Crystal	Symmetry	Case	Functional	Remark	Result	measured
tetragonal LiY2AuO2Te2	P-4m2	-	revTPSS	-	hole mass (harmonic mean over directions) 0.424 m_e	-
rhombohedral Li2NaInCl6	R3	-	r2SCAN	-	volume 22.1 Å³/atom	-
Y2Ga3Al3	Pmmm	-	MACE-MPA-0 (machine-learned potential)	-	lowest optical phonon at the zone centre (negative if imaginary) 66.22 cm⁻¹	-
ilmenite-type ZnTiO3	R-3	-	r2SCAN+rVV10	-	formation energy -2.71 eV/atom	formation enthalpy -309.1 kcal/mol (298 K)
tetragonal CaCu2Zn2B	P4/mmm	-	PET-OMat-S (machine-learned potential)	-	elastic constant C44 45.57 GPa; Poisson's ratio (Hill average) 0.285; longitudinal speed of sound in a polycrystal 5.084 km/s; transverse speed of sound in a polycrystal 2.786 km/s; elastic Debye temperature 371.8 K	-
tetragonal IrRuGe4	P4/mmm	-	r2SCAN	-	density 9.444 g/cm³; mean distance to the nearest neighbour 2.549 Å; lattice constant a 4.139 Å; lattice constant c 5.992 Å; mean distance from the Ru site to its 8 nearest neighbours 2.546 Å	-
monoclinic FrAgF5	C2/m	(010) plane strained biaxially by +2%	r2SCAN	without LO-TO splitting	highest zone-center phonon 600 cm-1	-
CuPt2Zn	I-4m2	-	r2SCAN	-	density 15.37 g/cm³; mean distance to the nearest neighbour 2.686 Å; lattice constant a 3.799 Å; lattice constant c 7.772 Å; mean distance from the Cu site to its 12 nearest neighbours 2.707 Å	-
orthorhombic Ta2VN3	Ima2	-	PBEsol	-	elastic Debye temperature 589.7 K	-
monoclinic In2GaAlP4	Pm	uniaxial [010] strain of -1%	PET-OMAD-S (machine-learned potential)	-	lowest optical phonon at the zone centre (negative if imaginary) 48.56 cm⁻¹	-
orthorhombic ScAl3N4	Amm2	ε = -2.4% along [010], all other strain components zero	SOGGA	-	calculated band gap 2.65 eV	-
hexagonal Ta2W3N5	P-6m2	-	r2SCAN	-	density of states within about 0.2 eV of the Fermi level 0.379 states/eV per atom	-